Crystal	Space group	Case	Theory	Remark	Surface formation energy [J/m^2]
ε-TaN (21-30) surface	No. 189	-	r2SCAN+rVV10	-	3.43
PoO2 (100) surface	No. 225	-	r2SCAN	perhaps lowered by a distortion	0.67
YZr4Ru5	P4/mmm	(105) surface	r2SCAN	-	2.22
Zr4AuIn3 (103) surface	No. 123	-	r2SCAN	-	1.48